DFT results

| Crystal | Space group | Case | Theory | Remark | Electron effective mass [m0] |
|---|---|---|---|---|---|
| chalcopyrite-type LiPN$_2$ | - | +1% axial strain in the [100] direction | DFT (r2SCAN) | - | 0.45 |
| NaNCO | R3m | +1.5% (0001) biaxial strain | DFT (r2SCAN) | - | 0.63 |
| NaSrSb | P-62m | - | DFT (r2SCAN) | - | 0.26 |
| AgScS2 | R-3m | - | PW91 | doubtful | 1.54 |